Simulation summary

Zr3N (Cmme), (100) slab, Zr3N-terminated, with Zr3N beneath by DFT (r2SCAN) => work function 3.48 eV
Sb2TeSe2 (R3m), point defect Te_Sb, Wyckoff 3a (0, 0, 0), at the chemical potential limit that most favors the defect by r2SCAN+rVV10 with HSE06 band edges => formation energy with Fermi level in mid gap 0.55 eV
Al4C2SeS (I-4), point defect Ho_Al by r2SCAN with HSE06 band edges => zero phonon line (electron capture at charge +1) 1.45 eV, relaxation energy (electron capture at charge +1) 0.48 eV, mean phonon energy (electron capture at charge +1) 41 meV, lower bound on the Huang Rhys factor (electron capture at charge +1) 11.6, classical barrier to nonradiative capture (electron capture at charge +1) 0.50 eV, emission peak if radiative (electron capture at charge +1) 0.97 eV
potassium chromate (Pnma), (100) slab, KO-terminated, with K beneath by DFT (r2SCAN) => tensile surface stress averaged over directions -0.1 N/m
InCdAgSe3 (Cm), point defect Cd_Ag by r2SCAN+rVV10 with HSE06 band edges => transition level above valence band (+1/0) 0.73 eV, transition level below conduction band (+1/0) 0.01 eV
wurtz-stannite CdCu2SiS4, neutral point defect Va_S, Wyckoff 2a, (x, y, z) = (0, 0.71, 0.34), S-rich chemical potentials by DFT (r2SCAN) => unrelaxed formation energy 3.79 eV, change of net moment 0.0 μB
Cs3HgBr5 (Pnma), (011) surface, ending in Br over Br and Hg, from the bulk band edges by r2SCAN+rVV10 => electron affinity 3.90 eV
Al4SiO8 (C2/m), point defect H_i, in the growth limit that most favours this defect by r2SCAN with HSE06 band edges => formation energy with Fermi level at valence band top (charge +1) -1.72 eV, formation energy with Fermi level at valence band top (charge 0) 3.28 eV, formation energy with Fermi level at valence band top (charge -1) 6.66 eV
Ba2Sc2B4O11 (C2/c), point defect Zr_Sc, Wyckoff position 4c at (0.25, 0.25, 0) by r2SCAN with HSE06 band edges (remark: further charges may be stable) => transition level above valence band (+1/0) 4.40 eV, transition level below conduction band (+1/0) 0.92 eV
rutile GeO2 (P42/mnm), N on O's site next to interstitial H by hybrid DFT (HSE06) (remark: N_O–H_i(+4) may not be converged) => net spin moment (charge +4) 0 μB
cubic Y2O3 (Ia-3), Ge on Y's site next to Ge on Y's site by hybrid DFT (HSE06) => binding energy (positive if they attract) (Ge_Y(+1) + Ge_Y(+1) → Ge_Y–Ge_Y(+2)) 0.41 eV, binding energy (positive if they attract) (Ge_Y(-1) + Ge_Y(+1) → Ge_Y–Ge_Y(0)) 1.07 eV, binding energy (positive if they attract) (Ge_Y(-1) + Ge_Y(-1) → Ge_Y–Ge_Y(-2)) 0.12 eV
Bi2Sr2O5 (P21/m), point defect Va_O, defect at 4f (0.17, 0.51, 0.41), synthesis conditions under which it forms most readily by r2SCAN with HSE06 band edges (remark: further charges may be stable) => formation energy with Fermi level in mid gap 0.91 eV
CdZnSi2As4 (I-4) by DFT (r2SCAN) => nearest neighbours (Si–As) 2.36 Å, nearest neighbours (Zn–As) 2.48 Å, nearest neighbours (Cd–As) 2.61 Å
Cu2LaSr3O8 (Amm2), neutral point defect Va_La, La-rich by DFT (r2SCAN) => formation energy 11.99 eV
Hg2PBrCl (C2/m), S on Cl's site by DD-RSH-CAM => transition level above valence band (+3/+1) 0.45 eV, transition level below conduction band (+3/+1) 2.07 eV, transition level above valence band (+1/-1) 1.15 eV, transition level below conduction band (+1/-1) 1.38 eV
V3S4 (C2/m), (20-1) surface, ending in S over VS by DFT (r2SCAN) => surface energy 0.47 J/m2
CuSO4 (Pnma), (110) surface, ending in O over 2 O by DFT (r2SCAN) => moment within spheres of topmost atoms (Cu) 0.67 μB
strontium digermanide (Pnma), (100) slab, Sr-terminated, with Ge beneath by DFT (r2SCAN) => outer atoms move out from slab middle (Sr) -0.25 Å
Pt7MgGe2 (I4/mmm), (101) slab, Pt-terminated, with Mg beneath by DFT (r2SCAN) => work function 4.66 eV
alpha-quartz silica, neutral point defect Va_O, O-rich by DFT (r2SCAN) => formation energy 5.60 eV
sinoite (disilicon dinitride oxide), nearest-neighbor B_Si–B_Si pair by hybrid DFT (HSE06) => binding energy (positive if they attract) (B_Si(-1) + B_Si(0) → B_Si–B_Si(-1)) 0.57 eV, binding energy (positive if they attract) (B_Si(-1) + B_Si(-1) → B_Si–B_Si(-2)) -0.87 eV
RuTaAs (F-43m), point defect Va_Ta, in the growth limit that most favours this defect by r2SCAN with HSE06 band edges => formation energy with Fermi level at valence band top (charge +3) 1.92 eV, formation energy with Fermi level at valence band top (charge +2) 1.43 eV, formation energy with Fermi level at valence band top (charge +1) 1.07 eV, formation energy with Fermi level at valence band top (charge 0) 1.94 eV, formation energy with Fermi level at valence band top (charge -1) 2.86 eV, formation energy with Fermi level at valence band top (charge -2) 3.81 eV
Mg2CaSb2 (P-3m1), (10-12) slab, Sb-terminated, with Mg beneath by r2SCAN+rVV10 => tensile surface stress averaged over directions 0.1 N/m
Mg2VN3 (Cmc21), N vacancy, site 8b at 0.15 0.18 0.58, in the growth that favours it most by r2SCAN with HSE06 band edges (remark: further charges may be stable) => formation energy with Fermi level at valence band top (charge +3) -1.30 eV, formation energy with Fermi level at valence band top (charge +2) -1.55 eV, formation energy with Fermi level at valence band top (charge +1) -0.56 eV, formation energy with Fermi level at valence band top (charge 0) 1.75 eV, formation energy with Fermi level at valence band top (charge -1) 5.66 eV
MoCoTeO6 (P21212), (013) slab, terminated by a half layer of O, with a half layer of Te, O (out of CoO2), a half layer of O, Mo, O, O, a half layer of O, CoO (out of CoO2), a half layer of Te, CoO2, a half layer of O and Mo beneath, from the bulk band edges by r2SCAN+U+rVV10 => electron affinity 3.78 eV
MgSb2O4 (P42/mbc) by DFT (r2SCAN) => formation energy -1.91 eV/atom
In2Se2S (I41md), S on In's site by DD-RSH-CAM (remark: From another starting structure this defect rearranged the whole cell, so a lower form exists, its energies are upper limits, and its levels may be wrong) => transition level above valence band (0/-1) 1.46 eV, transition level below conduction band (0/-1) 1.63 eV
sodium orthoantimonate (P2/c), (10-1) slab, O-terminated, with O and Na3Sb beneath by DFT (r2SCAN) => surface energy 0.67 J/m2
Mg2(BO3)F (Pnma), Cl on O's site, site 4c at 0.03 0.25 0.86 by hybrid DFT (HSE06) => transition level above valence band (+1/-1) 4.76 eV, transition level below conduction band (+1/-1) 1.78 eV
C6H8CoO4 (C2/c), neutral point defect Va_Co, Co-rich by r2SCAN+rVV10 => unrelaxed formation energy 2.96 eV, change of net moment -1 μB
Mg2CdS3 (Fdd2), (100) surface, ending in Mg2CdS3 over Mg2CdS3, from the bulk band edges by DFT (r2SCAN) => ionization energy 6.66 eV
W2MoSe6 (P-6m2), N on Se's site, site 2h at 1/3 2/3 0.41, in the growth that favours it most by r2SCAN+rVV10 with HSE06 band edges (remark: further charges may be stable) => formation energy with Fermi level at valence band top (charge 0) 1.40 eV